DFT results

Crystal; Case; Theory; Remark; Segregation energy from a substitutional site in bulk Rh (negative if bound) [eV]
Zr at the Σ5 symmetric tilt grain boundary on the (210) plane with [001] tilt axis in fcc Rh; Rh substitutional site, 1.8 Å off the boundary plane, 1 solute/0.81 nm²; r2SCAN meta-GGA; this method missed its lab check; -0.63